crystal	symmetry	case	functional	result
TaReS3Te	P3m1	-	rVV10	bulk modulus 49 GPa
tetragonal Al2HfTa	P4/mmm	-	DFT (r2SCAN)	formation energy -0.32 eV/atom
rhombohedral CdPb6STe6	R3m	(0001) in-plane biaxial strain of -0.75%	hybrid DFT (HSE06)	lowest optical phonon at the zone centre (negative if imaginary) 19.24 cm⁻¹
orthorhombic strontium disulfide (SrS2)	Immm	-	MACE-MPA-0 (machine-learned potential)	formation energy -1.38 eV/atom